Computed values

crystal; case; functional; remark; result
Σ3 (112)[1-10] symmetric tilt CSL boundary in CsCl-type NiAl with Ni substituted by Ag; solute on the roomiest Ni site, 0.80 nm² of boundary per solute atom; DFT (r2SCAN); not checked against measurements; solute segregation energy, referenced to a substitutional site in bulk NiAl (negative values favour segregation) -0.30 eV
S substituting for Ni at the coincidence interface of NiAl(110) with Ru(0001); one solute atom per 0.93 nm², matched at 8:15 surface cells, rotated by 30°, Ru strained by -0.2% and -2.2%; DFT-PBEsol; "not checked against measurements; an idealized interface, with no sites tried inside the Ru; the solute relaxes over 1 Å off that site"; energy change on moving the solute from a substitutional site in bulk NiAl to the most stable segregation site -1.86 eV